DFT results

1. magnesium cobalt gallium carbide MgCo6GaC2 [Fm-3m]: r2SCAN meta-GGA net magnetic moment 0.56 μB/atom